Computed values

K2PbSe2O8 (space group R-3m) was studied in PBEsol+D3, where its volume equals 15 A^3/atom.
RaMgPH (space group No. 156) (-0.5% biaxial strain in the (0001) plane) was studied in HSEsol, where its calculated minimum direct band gap equals 3.029 eV, its E_strain equals 0.660 meV/atom and its average in-plane normal stress (+ tensile, − compressive) equals -0.624 GPa.
ScPtLi2 (space group P4/mmm) (at 10 GPa) was studied in PBEsol+SOC, where its calculated band-gap energy equals 0.0 eV.
InAl4As4Sb (space group Imm2) was studied in optB88-vdW, where its calculated band-gap energy equals 0.9 eV.